| Crystal | Space group | System | Theory | E_ad of O using RPBE [eV] |
|---|---|---|---|---|
| Hf2Ti2N3 | C2/m | (31-1) surface | RPBE | -2.162 |